DFT results

PBE gives BaSrHfZrO6 (F-43m, #216) (remark: doubtful: it includes the strain energy of another functional's geometry) a formation enthalpy of -3.39 eV atom⁻¹.